DFT results

Calculations on V3NbTa4C4 (space group Pm, #6) with r²SCAN yield a mean distance from the V site to its 3 nearest neighbours of 2.065 Å.